DFT results

| Crystal | Symmetry | System | Method | Remark | Result |
|---|---|---|---|---|---|
| zinc-blende gallium monophosphide | F-43m, no. 216 | Zn<sub>Ga</sub>, 1E20 defects/cc, defect charge -1, free-carrier scattering off | HSE06 (partly with r²SCAN force constants) + T-matrix and Boltzmann transport | the same calculation in r2SCAN missed its lab check on dopants that give free carriers | mean phonon-defect scattering rate from the mass change alone (0.5 THz) 3.4e-05 ns⁻¹; mean phonon-defect scattering rate from the mass change alone (1 THz) 0.00062 ns⁻¹; mean phonon-defect scattering rate from the mass change alone (1.5 THz) 0.0039 ns⁻¹; mean phonon-defect scattering rate from the mass change alone (2 THz) 0.018 ns⁻¹; mean phonon-defect scattering rate from the mass change alone (3 THz) 0.31 ns⁻¹ |
| ordered Hf<sub>0.5</sub>Zr<sub>0.5</sub>O<sub>2</sub> | Cmmm, no. 65 | Na<sub>i</sub> | r²SCAN with HSE06 band edges + a polaron self-interaction correction | the carriers may be the host's own; a lower state may be missing; such peaks were too low in GaN | emission peak if radiative (hole capture at charge 0) 3.88 eV |